r²SCAN molecular dynamics run on slab of Si(100)-(2×1) with each dimer atom capped by one H and 5.1 caps per nm² subsequently exchanged for I, recoil ejection of SiI from the surface, entire SiI fragment knocked perpendicularly away from the surface, initially held by 3 Si–Si bonds with its Si atom 2.35 Å lower than the highest atom, lateral cell area 1.18 nm², 0 K (remark: this method missed its lab check on differences between elements' cohesive energies; a weaker kick already tears the group apart; the threshold for a recoil of one of its atoms alone could be quite different) finished: threshold recoil energy (at which the Si leaves as Si) = 27.4 eV
r²SCAN molecular dynamics run on H/Cu(111) at a coverage of 13.7 atoms/nm², recoil ejection of H from the surface, 0.66 nm² slab at 0 K, outermost H launched along the outward normal, 3 bonds to substrate Cu (remark: this method missed its lab check on differences between elements' cohesive energies) finished: threshold recoil energy E_th = 2.69 eV, threshold recoil energy divided by the unrelaxed removal energy = 1.01